DFT results

| crystal | space group | system | theory | remark | γ_surf [J/m²] | measured |
|---|---|---|---|---|---|---|
| ordered Ga₀.₅Al₀.₅Sb | Pmn2₁, No. 31 | (100) surface, 4.3 Å film | PBEsol | - | 0.48 | - |
| Au2AgZn | R-3m | (10-10) surface, 8.4 Å film | HISS | doubtful: it includes the strain energy of another functional's geometry | 0.90 | - |
| BaCu₄P₂ | C2/m, No. 12 | (110) surface, 11.4 Å film | r2SCAN | - | 0.91 | - |
| Pd3Cu | Pm-3m | (111) surface, 11.0 Å film | PET-OMAD-S (machine-learned potential) | - | 1.51 | - |
| α-cristobalite SiO₂ | - | (001) surface, 7.0 Å film | SCAN+rVV10 | doubtful: it includes the strain energy of another functional's geometry | 2.23 | SiO2 (phase not stated): mean surface energy = 0.307 J/m² (silica) |
| NiBi₄ | P4/nbm, No. 125 | (100) surface, 13.0 Å film | HISS+SOC | doubtful: it includes the strain energy of another functional's geometry | 0.26 | - |
| TiNbSb | I4mm | (100) surface, 3.5 Å film | vdW-DF3-opt2 | doubtful: it includes the strain energy of another functional's geometry | 1.85 | - |
| Mg2Cd3Se2Te3 | I-4m2 | (100) surface, 8.9 Å film | r2SCAN+D4 | - | 0.41 | - |
| Ir₃Si | I4/mcm, No. 140 | (101) surface, 4.4 Å film | r2SCAN+SOC | doubtful: it includes the strain energy of another functional's geometry | 2.34 | - |
| Ag₂HgSnS₃Te | Cm, No. 8 | (010) surface, 12.3 Å film | SevenNet-l3i5+D3(BJ) (machine-learned potential) | - | 0.44 | - |
| Mg2ScCu | I4/mmm | (100) surface, 6.7 Å film | HSE06 | doubtful: it includes the strain energy of another functional's geometry | 1.07 | - |
| Ca₂Pd₂In₃ | C2/m, No. 12 | (001) surface, 13.6 Å film | PET-OMat-S (machine-learned potential) | - | 0.87 | - |